Calculated properties

## NiCr2 in Fmmm
AM05 results
remark: without LO-TO splitting
ω_max(Γ): 338 cm-1

## TaLaBa2O6 in R-3, (10-10)-plane biaxial strain: +2.4%, cell clamped out of plane
DFT-PBEsol results
remark: without LO-TO splitting
ω_max(Γ): 733 cm-1